DFT results

According to HSE03, a sheet of AsSbSe2Te (two layers, parallel, Se over Se) (remark: doubtful) has an ionization energy of 5.48 eV.
According to DFT-PBE, hexagonal Lu [P63/mmc] has a lattice constant a of 3.511 Å, a lattice constant c of 5.465 Å, a density of 9.963 g/cm³, a mean distance to the nearest neighbour of 3.402 Å and a mean distance from Lu to its 12 nearest neighbours of 3.456 Å. Experiment gives Lu (P63/mmc) a = 3.505 Å (hcp) and a density of 9.84 g/cm³ (α, hcp, 293 K).